At the PET-OMAD-S (machine-learned potential) level, LaSc<sub>5</sub>Al<sub>4</sub>(1 1 0) surface (P4/mmm) (9.5 Å film) shows a specific surface energy of 1.21 J/m^2.

According to MACE-MPA-0 (machine-learned potential), Rh<sub>4</sub>Co<sub>4</sub>Hg<sub>4</sub>AlGa<sub>3</sub> (P-43m) has a v<sub>t</sub> (polycrystal) of 1.570 km/s and a θ<sub>D</sub> from the mean sound velocity of 214.8 K.

According to hybrid DFT (HSE06), MgYNi<sub>2</sub>Si<sub>2</sub>(11-20) surface (P-3m1) (6.0 Å film) has a DOS within ~0.2 eV of E<sub>F</sub> of 0.421 states/eV per atom.

At the DFT (PBEsol) level, NiPd<sub>7</sub>Cu<sub>2</sub> (Amm2) shows a calculated density of 11.37 g cm⁻³, an average nearest-neighbor distance ⟨d<sub>NN</sub>⟩ of 2.631 Å, a length of lattice vector a of 3.826 Å, a b-axis lattice constant of 3.825 Å, a c of 18.57 Å and an average distance between Pd and its 12 nearest neighbours of 2.690 Å.

According to TM, germanium substituting for gallium in Ti<sub>6</sub>ZnGa (Pm-3) (1 in 4) (remark: doubtful: it includes the strain energy of another functional's geometry) has a ΔE<sub>sub</sub> of -0.53 eV.

At the DFT-LDA level, Nb<sub>3</sub>B<sub>4</sub>(1 0 0) surface (Immm) (7.8 Å film) (remark: doubtful: it includes the strain energy of another functional's geometry) shows a specific surface energy of 3.70 J/m^2.

According to DFT-LDA, the (110) surface of Co5Ga4Al (P4/mmm) (4.0 Å film) has a magnetic moment of 0.26 Bohr magnetons per atom.

At the DFT (PBEsol) level, Mg<sub>2</sub>BiN (R-3m) shows a DOS within ~0.4 eV of E<sub>F</sub> of 0.138 states/eV per atom.

At the hybrid DFT (HSE06) level, the (10-10) surface of ZnPbF6 (R-3) (4.6 Å film) shows a calculated direct band gap of 1.732 eV.

According to r2SCAN+SOC, Nb<sub>4</sub>GaGe(1 0 1) surface (P4/mcc) (10.0 Å film) (remark: doubtful: it includes the strain energy of another functional's geometry) has a specific surface energy of 2.23 J/m^2.

At the hybrid DFT (HSE06) level, ZrTiN (Pmmn) shows a formation enthalpy of -1.31 eV per atom.

According to hybrid DFT (HSE06), mercury substituting for cadmium (site 1 of 4) in Mg<sub>3</sub>Cd<sub>4</sub>Se<sub>2</sub>Te<sub>5</sub> (P1) (1 in 8) has a calculated largest gap near E<sub>F</sub> of 1.881 eV and a calculated highest occupied to lowest unoccupied eigenvalue gap of 1.881 eV.

At the DFT (r2SCAN) level, platinum substituting for magnesium in ilmenite-type magnesium metagermanate (1 in 8) shows a total spin moment m<sub>s</sub> of the cell of 1.999 μ_B, a maximum spin magnetic moment on a single atom of 1.376 μ_B and a median energy of optical excitations of 11.10 eV.

According to DFT (r2SCAN), FrK<sub>2</sub>H<sub>3</sub>(11-20) surface (P-3m1) (8.3 Å film) has an electron affinity of 0.58 eV.

At the optB88-vdW level, hafnium substituting for tantalum (site 2 of 2) in 6R-tantalum diselenide (R3m) (25% Hf) shows a DOS within ~0.4 eV of E<sub>F</sub> of 0.514 states/eV per atom.

At the DFT-LDA level, RhNbSe<sub>2</sub>Te<sub>2</sub> (Pm) shows a DOS within ~0.4 eV of E<sub>F</sub> of 0.312 states/eV per atom.